cubic Cu (No. 225), (100) cleavage through a layer of substitutional S on Cu sites, 3.92 S per nm² or 1 per 4 primitive cells of the plane, neutral cell, cut between atomic planes 1.79 Å apart / DFT-r2SCAN / normal traction T_n at rigid opening δ = 0.25 Å 13.5 GPa / normal traction T_n at rigid opening δ = 0.45 Å 16.9 GPa / normal traction T_n at rigid opening δ = 0.55 Å 17.2 GPa / normal traction T_n at rigid opening δ = 0.65 Å 16.9 GPa / normal traction T_n at rigid opening δ = 0.9 Å 15.0 GPa / normal traction T_n at rigid opening δ = 1.4 Å 9.37 GPa
cubic BN (No. 216), cleavage along the (100) plane, cut between atomic planes 0.90 Å apart, with B outermost on one side and N on the other / DFT-r2SCAN / normal traction T_n at rigid opening δ = 1.05 Å 102.0 GPa / normal traction T_n at rigid opening δ = 1.4 Å 40.2 GPa / normal traction T_n at rigid opening δ = 1.9 Å 17.3 GPa / normal traction T_n at rigid opening δ = 2.6 Å 7.70 GPa / normal traction T_n at rigid opening δ = 3.6 Å 0.87 GPa
Mo (Im-3m), cleavage through a sheet of Si on Mo sites in the (100) plane, 2.52 Si per nm² or 1 per 4 primitive cells of the plane, neutral cell, cut between atomic planes 1.58 Å apart / DFT-r2SCAN (remark: r2SCAN probably overstates the clean faces' magnetism) / normal traction T_n at rigid opening δ = 0.25 Å 30.3 GPa / normal traction T_n at rigid opening δ = 0.45 Å 39.4 GPa / normal traction T_n at rigid opening δ = 0.6 Å 40.9 GPa / normal traction T_n at rigid opening δ = 0.65 Å 40.8 GPa / normal traction T_n at rigid opening δ = 0.9 Å 37.3 GPa / normal traction T_n at rigid opening δ = 1.4 Å 25.7 GPa
orthorhombic HfSi2 (No. 63), cleavage along the (100) plane, C49 structure, axes c < a < b, a cut that shares one atomic plane's atoms between the two sides, with 1 Hf and 1 Si per cell outermost on one side and 1 Hf and 3 Si per cell on the other / DFT-r2SCAN (remark: r2SCAN probably overstates the clean faces' magnetism; this cut was chosen for its relaxed work, and a flat one may break fewer bonds) / normal traction T_n at rigid opening δ = 1.4 Å 16.1 GPa / normal traction T_n at rigid opening δ = 1.9 Å 9.12 GPa / normal traction T_n at rigid opening δ = 2.6 Å 3.77 GPa / normal traction T_n at rigid opening δ = 3.6 Å 1.69 GPa
hexagonal AlN (No. 186), (10-10) cleavage through a layer of substitutional Zn on Al sites, wurtzite structure, 1.62 Zn per nm² or 1 per 4 primitive cells of the plane, neutral cell, cut between atomic planes 1.79 Å apart, with Al and N outermost on both sides / DFT-r2SCAN / normal traction T_n at rigid opening δ = 0.25 Å 36.2 GPa / normal traction T_n at rigid opening δ = 0.45 Å 42.0 GPa / normal traction T_n at rigid opening δ = 0.65 Å 39.7 GPa / normal traction T_n at rigid opening δ = 0.9 Å 32.5 GPa / normal traction T_n at rigid opening δ = 1.4 Å 17.8 GPa / normal traction T_n at rigid opening δ = 2.2 Å 5.67 GPa
hexagonal Co (No. 194), (0001) cleavage through a layer of substitutional Cr on Co sites, 4.78 Cr per nm² or 1 per 4 primitive cells of the plane, neutral cell, cut between atomic planes 1.98 Å apart / DFT-PBEsol / normal traction T_n at rigid opening δ = 0.25 Å 29.2 GPa / normal traction T_n at rigid opening δ = 0.45 Å 36.0 GPa / normal traction T_n at rigid opening δ = 0.55 Å 36.5 GPa / normal traction T_n at rigid opening δ = 0.65 Å 36.0 GPa / normal traction T_n at rigid opening δ = 0.9 Å 31.4 GPa / normal traction T_n at rigid opening δ = 1.4 Å 19.6 GPa
cubic Rh (No. 225), (111) cleavage through a layer of substitutional Ti on Rh sites, 4.0 Ti per nm² or 1 per 4 primitive cells of the plane, neutral cell, cut between atomic planes 2.19 Å apart / DFT-r2SCAN (remark: r2SCAN probably overstates the clean faces' magnetism) / normal traction T_n at rigid opening δ = 0.25 Å 29.3 GPa / normal traction T_n at rigid opening δ = 0.45 Å 35.1 GPa / normal traction T_n at rigid opening δ = 0.49 Å 35.2 GPa / normal traction T_n at rigid opening δ = 0.65 Å 33.7 GPa / normal traction T_n at rigid opening δ = 0.9 Å 28.3 GPa / normal traction T_n at rigid opening δ = 1.4 Å 16.5 GPa
hexagonal HfB2 (No. 191), cleavage along the (0001) plane, AlB2-type structure, cut between atomic planes 1.74 Å apart, with B outermost on one side and Hf on the other / DFT-r2SCAN (remark: r2SCAN probably overstates the clean faces' magnetism) / normal traction T_n at rigid opening δ = 1.05 Å 45.2 GPa / normal traction T_n at rigid opening δ = 1.4 Å 35.2 GPa / normal traction T_n at rigid opening δ = 1.9 Å 19.8 GPa / normal traction T_n at rigid opening δ = 2.6 Å 7.27 GPa / normal traction T_n at rigid opening δ = 3.6 Å 1.37 GPa